DFT results

beta-NaFeO2-type ZnGeN2
functional: PET-MAD-S 1.6+D3(BJ) (machine-learned potential)
formation energy per atom: -0.42 eV per atom

orthorhombic CdHgZnTe3 in No. 44, (010) face, 9.0 Å film
functional: HSE06
calculated energy gap: 1.91 eV